Simulation summary

Within r²SCAN+D4, orpiment (arsenic(III) sulfide) is found to have a theoretical density of 3.41 g/cm³ and an E_compound − E_competing phases of -24 meV per atom. When As2S3 (P21/c) is measured, the density is 3.49 g/cm³ (orpiment, from X-ray cell).

Within r²SCAN+rVV10, the (001) surface of AgZnInTe3 (Cm) is found to have an E_surf of 0.47 J/m2.

Within r²SCAN+rVV10, GaLa₃O₆ (Cmc2₁, No. 36) is found to have an energy separation to the next conduction band at the CBM of 0.72 eV, a smallest separation ΔE_min to the next band for near-edge hole states of 0.01 eV, a minimum eigenvalue of the hole effective-mass tensor of 2.01 m0, an effective hole mass m_h* along the direction of largest mass of 14.31 m0, a magnitude of the exchange splitting of the valence band edge of 0.00 eV and a VB1–VB2 splitting at the VBM of 0.08 eV.

Cd₂SiO₄ (cadmium orthosilicate) (R3̄, No. 148) was studied in HSE06, where its theoretical E_g^dir equals 3.40 eV and its theoretical E_g (with SOC) equals 3.40 eV.

Within r²SCAN, CoOs₃Ti₈ (P4/mmm, No. 123) is found to have a theoretical energy band gap of 0.00 eV.

NiPrSi₂ (Cmcm, No. 63) was studied in r²SCAN (remark: 4f moments left out), where its net magnetization equals 0.00 μB per atom.

Ge₄LaRh₆ (P6̄m2, No. 187) was studied in r²SCAN, where its modulus of rigidity (G) equals 82 GPa and its Young's modulus (Y) equals 216 GPa.

Within r²SCAN, the (001) surface plane of NRuSiTh (P4/nmm, No. 129) is found to have an E_surf of 1.14 J/m2.

Within r²SCAN, the (001) surface of ZrMo2O8 (C2/c) is found to have an E_surf of 0.56 J/m2.

Within r²SCAN, the (100) surface plane of AlHf₂Si₂ (P4/mbm, No. 127) is found to have an E_surf of 1.35 J/m2.

Within PBEsol, ordered Hf₀.₅Ti₂.₅C₂ (C2/m, No. 12) is found to have a volume per atom of 12.4 Å3/atom.

In5Se (C2/m) was studied in r²SCAN+rVV10, where its particle elongation (Gibbs–Wulff construction) equals 1.06, its ECS flatness equals 1.13, its fraction of the Wulff shape covered by the predominant {hkl} family equals 45 %, its Wulff-averaged surface energy equals 0.47 J/m2, its E_f of a 5 nm nanoparticle equals -0.055 eV per atom and its equilibrium crystal shape (ECS) sphericity Ψ equals 0.91.

Within r²SCAN, the (311̄) surface plane of Rh₂Th₅ (C2/c, No. 15) is found to have an E_surf of 1.28 J/m2.

Within r²SCAN+rVV10, Cu2HgSiTeS3 (Cm) is found to have a bulk modulus of 73 GPa.

Ca₈Ge₇MoO₂₄ (P1̄, No. 2) was studied in r²SCANh, where its theoretical energy band gap equals 1.57 eV.

Within r²SCAN, Na₂O₁₁Sb₄ (R3̄c, No. 167) is found to have a formation enthalpy of -1.64 eV per atom.

double perovskite CaO₆Sr₂U was studied in r²SCAN, where its theoretical density equals 5.98 g/cm³, its E_compound − E_competing phases equals -18 meV per atom and its cohesive energy of the solid equals 6.21 eV per atom.

AsSc₄Te₃ (P6₃/mmc, No. 194) was studied in r²SCAN+rVV10, harmonic, where its r2SCAN wavenumber of the lowest Γ-point optical phonon (negative when imaginary) equals 41 cm-1, its r2SCAN maximum zone-center phonon frequency without the nonanalytic correction equals 251 cm-1, its r2SCAN frequency of the softest cell-doubling mode (imaginary shown as negative) equals 22 cm-1, its largest imaginary phonon frequency (r2SCAN, given as negative, 0 if none) equals 0 cm-1, its highest r2SCAN phonon frequency equals 251 cm-1 and its avg. phonon freq. (DFT, r2SCAN) equals 159 cm-1.

Within r²SCAN, BeP₂Pb (I4̄2d, No. 122) is found to have a formation enthalpy of -0.10 eV per atom.

Within r²SCAN, B₄Ce₂Ir₃Ru₃ (P6/mmm, No. 191) is found to have a formation enthalpy of -0.69 eV per atom.

The (101̄2) surface plane of AlSc₂ (P6₃/mmc, No. 194) was studied in r²SCAN+rVV10, where its E_surf equals 1.58 J/m2.

SSiY₂ (I4₁/amd, No. 141) was studied in r²SCAN, where its volume per atom equals 23.3 Å3/atom.

Within r²SCAN+rVV10, against HSE06's band edges, Ag on In's site in Ba4In2Te2Se5 (P4/mbm) is found to have a donor transition level below the conduction band minimum of 2.10 eV, an energy of the defect's acceptor level (E_VBM = 0) of 0.56 eV and an ionization energy of the deepest defect level, measured from the nearer band edge of 0.88 eV.

SiB₆ (silicon hexaboride) (R3̄m, No. 166) was studied in r²SCAN, where its net magnetization equals 0.08 μB per atom.

Within r²SCAN+rVV10, BiRuSe (P2₁/c, No. 14) is found to have a bulk modulus of 123 GPa.

Within r²SCAN, the (21̄1̄1) surface plane of NTi₆ (P3̄1c, No. 163) is found to have an E_surf of 2.32 J/m2.

The (110) surface of SrTeO4 (Pbcn) was studied in r²SCAN (remark: perhaps lowered by a distortion), where its E_surf equals 0.69 J/m2.

ThCr2Si2-type Co₂Si₂Sr was studied in r²SCAN, where its volume per atom equals 16.5 Å3/atom.

Within r²SCAN+rVV10, the (111) surface plane of BiNa₂Rb (Pmmn, No. 59) is found to have an E_surf of 0.33 J/m2.

Within the study of doping limits (r²SCAN+rVV10, against HSE06's band edges), KTe₂Y (R3̄m, No. 166) is found to have a p-type doping limit above the VBM of -0.31 eV and an n-type dopability limit below the conduction-band minimum (CBM) of -0.765 eV.

Within r²SCAN+rVV10, Bi₁₂Rh₄Sr (Im3̄, No. 204) is found to have a volume per atom of 27.2 Å3/atom.

BeLiPd₂ (Fm3̄m, No. 225) was studied in r²SCAN, where its modulus of rigidity (G) equals 65 GPa and its Young's modulus (Y) equals 169 GPa.